rhombohedral barium metatitanate, +0.8% axial strain in the [0001] direction by DFT (PBE) => energy relative to the unstrained structure 0.434 meV atom⁻¹, tension-positive uniaxial stress 1.458 GPa
rock-salt TiN (space group Fm-3m), -3% biaxial strain in the (001) plane by MEAM (force field) => energy relative to the unstrained structure 44.09 meV atom⁻¹, average of the two in-plane principal stresses (tension taken as positive) -26.39 GPa
Br5CsIPdRb (space group Imm2, No. 44), shear strain of +4.5% between the [010] and [100] directions by DFT (r2SCAN) => energy relative to the unstrained structure 1.376 meV atom⁻¹, shear stress τ 0.279 GPa
AlN6Sc5 (space group C2/m, No. 12), (001)-plane biaxial strain: -1.5% by PET-OMat-S (machine-learned potential) => energy relative to the unstrained structure 6.777 meV atom⁻¹, average of the two in-plane principal stresses (tension taken as positive) -6.733 GPa